{"compound": "Ca2Pd4Ga5 intermetallic", "space_group": "Fmmm, orthorhombic", "method": "DFT-r2SCAN", "rigidity modulus [GPa]": 39.7, "Young's modulus E [GPa]": 104, "Poisson's ratio σ": 0.31, "density ρ [g/cm³]": 6.96, "bulk modulus −V(∂P/∂V) [GPa]": 90.9, "A_U": 0.21}
{"compound": "Ti2AuGa3", "space_group": "Imm2", "method": "DFT-r2SCAN", "rigidity modulus [GPa]": 65.0, "Young's modulus E [GPa]": 168, "Poisson's ratio σ": 0.29, "density ρ [g/cm³]": 8.75, "bulk modulus −V(∂P/∂V) [GPa]": 130, "A_U": 0.14}
{"compound": "Na2SnO3 (sodium metastannate)", "space_group": "C2/c, monoclinic", "method": "DFT-r2SCAN", "rigidity modulus [GPa]": 61.8, "Young's modulus E [GPa]": 152, "Poisson's ratio σ": 0.23, "density ρ [g/cm³]": 4.90, "bulk modulus −V(∂P/∂V) [GPa]": 91.8, "A_U": 0.47}
{"compound": "Sr2AlIrO6 (strontium aluminum iridium oxide)", "space_group": "Fm-3m, cubic", "method": "DFT-r2SCAN", "rigidity modulus [GPa]": 102, "Young's modulus E [GPa]": 259, "Poisson's ratio σ": 0.27, "density ρ [g/cm³]": 7.11, "bulk modulus −V(∂P/∂V) [GPa]": 189, "A_U": 0.01}
{"compound": "BaGaF5", "space_group": "P21", "method": "DFT-r2SCAN", "rigidity modulus [GPa]": 22.2, "Young's modulus E [GPa]": 58.2, "Poisson's ratio σ": 0.31, "density ρ [g/cm³]": 5.10, "bulk modulus −V(∂P/∂V) [GPa]": 47.7, "A_U": 0.63}
{"compound": "TaAuAl2", "space_group": "P4/mmm", "method": "DFT-r2SCAN", "rigidity modulus [GPa]": 75.5, "Young's modulus E [GPa]": 196, "Poisson's ratio σ": 0.30, "density ρ [g/cm³]": 11.2, "bulk modulus −V(∂P/∂V) [GPa]": 162, "A_U": 0.20}
{"compound": "SrRu2GeAs", "space_group": "I4mm, tetragonal", "method": "DFT-r2SCAN", "rigidity modulus [GPa]": 59.4, "Young's modulus E [GPa]": 146, "Poisson's ratio σ": 0.23, "density ρ [g/cm³]": 7.56, "bulk modulus −V(∂P/∂V) [GPa]": 82.1, "A_U": 0.69}
{"compound": "Li2BeSiTe4", "space_group": "I-4, tetragonal", "method": "r2SCAN+rVV10", "rigidity modulus [GPa]": 15.9, "Young's modulus E [GPa]": 41.4, "Poisson's ratio σ": 0.30, "density ρ [g/cm³]": 4.30, "bulk modulus −V(∂P/∂V) [GPa]": 34.6, "A_U": 1.3}